DFT results

With GGA-PBEsol, we obtain for B₂NP (Pmn2₁, No. 31) a bulk modulus K of 228 GPa.
Calculations on Br₅CsMgRb₂ (Immm, No. 71) (biaxial ε_∥ = -0.75%, (100) plane) with r²SCAN (remark: without LO-TO splitting) yield a highest optical phonon frequency at Γ of 219 cm^-1.
With GFN1-xTB (tight binding), we obtain for ordered Sn₀.₂₅Si₀.₂₅Ge₀.₅ (P3m1, No. 156) (biaxial ε_∥ = +2%, (0001) plane) a volume per atom of 26.3 Å^3/atom.
Calculations on InLaPd₂ (R3̄m, No. 166) with HSE yield a formation enthalpy of -0.96 eV/atom.